First-principles data

With r2SCAN with spin–orbit coupling, we obtain for Sr2CrZrO6 [I4/m] an orbital moments (spins along [1 0.92 0], Cr) of -0.042 μB.
With r2SCAN with spin–orbit coupling, we obtain for Fe3Ni3Rh2 [Pmmm] an orbital moments (spins along a, Rh) of 0.050 μB.
With r2SCAN with spin–orbit coupling, we obtain for Ba3Fe2RhO9 [P6_3mc] an orbital moments (spins along c, Rh) of 0.031 μB and an orbital moments (spins along a, Rh) of 0.026 μB.
With r2SCAN with spin–orbit coupling, we obtain for ScTiFe2 [P4/mmm] an orbital moments (spins along c, Ti) of -0.019 μB, an orbital moments (spins along c, Fe) of 0.053 μB, an orbital moments (spins along a, Ti) of -0.018 μB and an orbital moments (spins along a, Fe) of 0.057 μB.
Calculations on Pt2NiAl [P4/mmm] with r2SCAN with spin–orbit coupling yield an orbital moments (spins along c, Pt) of 0.030 μB and an orbital moments (spins along a, Ni) of -0.010 μB.
Calculations on V2FeRh [P4/mmm] with r2SCAN with spin–orbit coupling yield an orbital moments (spins along c, Fe) of 0.035 μB and an orbital moments (spins along a, Fe) of 0.033 μB.
With r2SCAN with spin–orbit coupling, we obtain for Ti6Co5Pd [Immm] an orbital moments (spins along b, Pd) of 0.009 μB.
Calculations on Fe3Au2 [I4/mmm] with r2SCAN with spin–orbit coupling yield an orbital moments (spins along b, Au) of 0.036 μB.
Calculations on Fe14IrGe [Cmmm] with r2SCAN with spin–orbit coupling yield an orbital moments (spins along c, Ir) of 0.091 μB and an orbital moments (spins along a, Ir) of 0.073 μB.
Calculations on GdCu2ScO2Se2 [P4mm] with r2SCAN with spin–orbit coupling yield an orbital moments (spins along c, Gd) of 0.017 μB and an orbital moments (spins along a, Gd) of 0.018 μB.
With r2SCAN with spin–orbit coupling, we obtain for LuFe4Ge2 [P4_2/mnm] an orbital moments (spins along c, Lu) of -0.021 μB, an orbital moments (spins along c, Fe) of 0.065 μB, an orbital moments (spins along a, Lu) of -0.027 μB and an orbital moments (spins along a, Fe) of 0.070 μB.
With r2SCAN with spin–orbit coupling, we obtain for CoNi2Pt [I4/mmm] an orbital moments (spins along c, Co) of 0.070 μB, an orbital moments (spins along a, Co) of 0.080 μB and an orbital moments (spins along a, Ni) of 0.020 μB.
Calculations on LaMnCoC2 [I-4m2] with r2SCAN with spin–orbit coupling yield an orbital moments (spins along c, Mn) of 0.004 μB and an orbital moments (spins along a, Mn) of 0.023 μB.
Calculations on Y2MnRu5B2 [P4/mbm] with r2SCAN with spin–orbit coupling yield an orbital moments (spins along c, Mn) of 0.021 μB, an orbital moments (spins along c, B) of -0.001 μB, an orbital moments (spins along a, Mn) of 0.024 μB and an orbital moments (spins along a, B) of -0.002 μB.
With r2SCAN with spin–orbit coupling, we obtain for Sc3Fe4P4 [Immm] an orbital moments (spins along a, Fe) of 0.057 μB and an orbital moments (spins along b, Fe) of 0.060 μB.
With r2SCAN with spin–orbit coupling, we obtain for CrBr2Cl [C2/m] an orbital moments (spins along [0.16 0 1], Cr) of 0.005 μB, an orbital moments (spins along [0.16 0 1], Br) of 0.005 μB and an orbital moments (spins along b, Cr) of 0.006 μB.
Calculations on Mn3CoPd12 [P4/mmm] with r2SCAN with spin–orbit coupling yield an orbital moments (spins along a, Co) of 0.096 μB.
With r2SCAN with spin–orbit coupling, we obtain for V3Rh2Pt3 [Immm] an orbital moments (spins along [0.23 1 −0.28], Rh) of -0.001 μB and an orbital moments (spins along [1 −0.05 0.04], Rh) of 0.003 μB.
With r2SCAN with spin–orbit coupling, we obtain for CrNi15Sb4 [P4/mmm] an orbital moments (spins along c, Cr) of 0.018 μB and an orbital moments (spins along a, Cr) of 0.016 μB.
With r2SCAN with spin–orbit coupling, we obtain for V6CrFe [Cmmm] an orbital moments (spins along c, Cr) of -0.006 μB, an orbital moments (spins along c, Fe) of 0.033 μB and an orbital moments (spins along a, Fe) of 0.034 μB.
Calculations on ZrMn2BC [Cmcm] with r2SCAN with spin–orbit coupling yield an orbital moments (spins along a, Zr) of -0.001 μB, an orbital moments (spins along a, Mn) of 0.006 μB, an orbital moments (spins along c, Zr) of 0.002 μB and an orbital moments (spins along c, Mn) of 0.006 μB.
With r2SCAN with spin–orbit coupling, we obtain for NiPdCu2 [P4/mmm] an orbital moments (spins along c, Ni) of 0.067 μB.
Calculations on Ni2Pd3Pt [C2/m] with r2SCAN with spin–orbit coupling yield an orbital moments (spins along [−0.30 0 1], Pt) of 0.113 μB and an orbital moments (spins along b, Pt) of 0.111 μB.
Calculations on VPd5 [Amm2] with r2SCAN with spin–orbit coupling yield an orbital moments (spins along [0 1 −0.07], V) of 0.033 μB and an orbital moments (spins along a, V) of 0.025 μB.